DFT results

an O vacancy in a stack of amorphous SiO2 between Pt(111) electrodes, 1.7 Å from the electrode's outer plane at interface 2, at a site bonded to 2 Pt + 1 Si, 9.9×10¹³ per cm² by LAK (remark: one site in one model; includes a wider rearrangement of the stack; run without spin; not checked against measurements) → defect formation energy at the electrode Fermi level, referenced to O2 molecules 2.14 eV, reaction energy for O scavenging from this site by the electrode, interstitial incorporation in its interior (negative = exothermic) 2.68 eV, relocation energy of oxygen from this site to the nearest interface (negative if favorable) 0.99 eV
F on O's site in a stack of amorphous Al2O3 between TaN(001) electrodes, N = 8.0×10¹³ cm⁻², 2.0 Å from the electrode's outermost plane at interface 1, site with 2 Al and 1 Ta bonds by DFT-r2SCAN (remark: one site in one model; not checked against measurements) → formation energy with the electron reservoir at the electrode Fermi level and F2 and O2 molecules as the atomic reservoirs 0.80 eV